DFT results

Task: estimate the r2SCAN+rVV10 with HSE06 band edges result for the rock-salt KI(110)/tetragonal BaTe2(112) interface.
Answer: VBO (KI relative to BaTe2) -2.20 eV and CBO (KI relative to BaTe2) 1.43 eV